DFT results

* Mg<sub>3</sub>CrHf<sub>2</sub>N<sub>6</sub> (C2/m): r2SCAN mean atomic volume 11 Å³ per atom
* Sc<sub>5</sub>Mg<sub>2</sub>NiPd<sub>2</sub> (P4/mbm): r2SCAN Pd quadrupolar coupling constant C<sub>Q</sub> (absolute value) 105 MHz, highest nuclear quadrupole resonance frequency of palladium 28.2 MHz
* Pb<sub>4</sub>AtBr<sub>7</sub> (P3m1): HSE06 computed lowest direct bandgap 2.81 eV, computed SOC-corrected band gap 1.35 eV, computed minimum direct band gap with spin-orbit coupling 1.35 eV
* TaSe<sub>4</sub> (P4/mcc): r2SCAN avg. Bader vol. (Ta) 13.0 Å3, avg. Bader vol. (Se) 25.3 Å3
* Ti<sub>5</sub>MnIr<sub>6</sub> (Immm): r2SCAN plasma energy 2.62 eV, r.m.s. Fermi speed 2.63 ×10⁵ m/s, ρ·λ 21.8 ×10⁻¹⁶ Ω m², ħω_p,min 2.32 eV, plasma frequency along the direction where it is highest 2.76 eV, best-axis ρλ 16.3 ×10⁻¹⁶ Ω m²
* Ca<sub>3</sub>GaN<sub>3</sub> (Cmce): r2SCAN mean atomic volume 15 Å³ per atom
* YAu<sub>2</sub>Te<sub>3</sub> (C2/m): r2SCAN+rVV10 plasma energy 2.23 eV, r.m.s. Fermi speed 3.68 ×10⁵ m/s, ρ·λ 38.0 ×10⁻¹⁶ Ω m², ħω_p,min 1.48 eV, plasma frequency along the direction where it is highest 3.10 eV, best-axis ρλ 19.5 ×10⁻¹⁶ Ω m²
* Sc3Ir4Ga (Pmmm): r2SCAN interband ε<sub>2</sub> at 3 eV 11, interband ε<sub>2</sub> at 5 eV 17
* Ta<sub>2</sub>Zn<sub>3</sub>Ge (P6<sub>3</sub>/mmc): r2SCAN N(E<sub>F</sub>) 0.25 per eV per atom
* CsKThBr<sub>6</sub> (P-31c): r2SCAN+rVV10 number of electrons in occupied 5p states per Cs atom 6.0, cesium 5p band centre (filled states only, valence band top at zero) -6.22 eV, number of electrons in occupied 3p states per K atom 6.0, potassium 3p band centre (filled states only, valence band top at zero) -11.49 eV, number of electrons in occupied 6d states per Th atom 2.1, number of electrons in occupied 5f states per Th atom 0.6
* Ca<sub>2</sub>Ag<sub>3</sub>Al (Fmmm): r2SCAN N(E<sub>F</sub>) 0.65 per eV per atom
* SrAlO(BO<sub>3</sub>) (Pccn): r2SCAN bulk modulus B 72 GPa
* C<sub>2</sub>H<sub>4</sub>N<sub>6</sub>O (Pnn2): r2SCAN+rVV10 V<sub>zz</sub> at the O nucleus -14.6 ×10²¹ V/m², asymmetry parameter of the electric field gradient at O 0.18, O quadrupolar coupling constant C<sub>Q</sub> (absolute value) 9.04 MHz, highest nuclear quadrupole resonance frequency of oxygen 2.69 MHz
* RbCu(SeO<sub>4</sub>)<sub>2</sub> (C2/m): r2SCAN shifted to the HSE06 gap refractive index at 589 nm at 21° to the c axis 1.73, n(589 nm) at 48° from the a axis 2.44, refractive index n<sub>b</sub> at 589 nm 2.52
* Tl3PbI5 (P212121): r2SCAN shifted to the HSE06 gap+SOC refractive index along the a axis at 589 nm 2.98, refractive index n<sub>b</sub> at 589 nm 3.03, c-axis refractive index at 589 nm 3.04
* C<sub>16</sub>H<sub>8</sub>Br<sub>2</sub>O<sub>4</sub> (C2/c): r2SCAN+rVV10 number of electrons in occupied 2p states per C atom 2.7, carbon 2p band centre (filled states only, valence band top at zero) -5.24 eV, number of electrons in occupied 1s states per H atom 0.7, hydrogen 1s band centre (filled states only, valence band top at zero) -7.16 eV, number of electrons in occupied 2p states per O atom 4.1, oxygen 2p band centre (filled states only, valence band top at zero) -5.83 eV